According to MACE-MPA-0 (machine-learned potential), the Ba3 Ni2 O6(101) surface (space group I4/mmm, No. 139) (7.6 Å thick film) has an E_surf of 0.6 J m-2.
According to r2SCAN+SOC, the B1 Rh6 Sc2(111) surface (space group Fm-3m, No. 225) (13.7 Å thick film) (remark: doubtful: it includes the strain energy of another functional's geometry) has an E_surf of 2.3 J m-2.
According to HSE06 hybrid DFT, the Mo1 N4 Ta3(110) surface (space group P2/m, No. 10) (12.5 Å thick film) (remark: doubtful: it includes the strain energy of another functional's geometry) has an E_surf of 2.4 J m-2.
According to HSE06 hybrid DFT, the Fe2 Ge2 Yb1(100) surface (space group I4/mmm, No. 139) (3.9 Å thick film) (remark: doubtful: it includes the strain energy of another functional's geometry) has an E_surf of 1.2 J m-2.